DFT results

## LuY2CuO6 (lutetium yttrium copper oxide) (space group P2/c, no. 13)
r²SCAN results
magnetic moment per atom: 0.00 Bohr magnetons per atom

## Cs2PdTe2 (space group Immm)
r2SCAN+rVV10 results
magnetic moment per atom: 0.00 Bohr magnetons per atom

## Ge3I4Br2 (space group P2_1/c, no. 14)
r2SCAN+D4 results
magnetic moment per atom: 0.00 Bohr magnetons per atom

## Ti2TaAuHgC2 (space group P2/m)
GGA-PBEsol results
magnetic moment per atom: 0.00 Bohr magnetons per atom

## Mo3IrC2 (molybdenum iridium carbide) (space group P-6m2, no. 187)
r²SCAN results
magnetic moment per atom: 0.00 Bohr magnetons per atom

## zinc-blende YN
r²SCAN results
magnetic moment per atom: 0.00 Bohr magnetons per atom

## VO2F (space group P4/n)
r2SCAN+rVV10 results
magnetic moment per atom: 0.00 Bohr magnetons per atom

## CaTi2Ta4N10 (space group Cm)
r²SCAN results
magnetic moment per atom: 0.00 Bohr magnetons per atom

## Na5InTe3 (sodium indium telluride) (space group Pnma, no. 62)
r2SCAN+rVV10 results
magnetic moment per atom: 0.00 Bohr magnetons per atom

## Lu2Co3O7 (space group Pnnm)
r²SCAN results
remark: the magnetic order is undecided
magnetic moment per atom: 0.00 Bohr magnetons per atom

## Sr3Ag2As3 (space group Immm)
r²SCAN results
magnetic moment per atom: 0.00 Bohr magnetons per atom

## Ca7CuAl17Se32 (calcium copper aluminum selenide) (space group P1, no. 1)
r²SCAN results
magnetic moment per atom: 0.00 Bohr magnetons per atom